DFT results

formula  symmetry  functional  optical absorption per unit volume of a small spherical particle in water between 400 and 700 nm [μm²/μm³]  optical absorption per unit volume of a small spherical particle in water between 700 and 1350 nm [μm²/μm³]
ScHf2Al9  P4/mmm  DFT (r2SCAN)  13  6.4
Ba-Rh-Cu compound BaRhCu₂  R3m, no. 160  DFT (r2SCAN)  19  5.9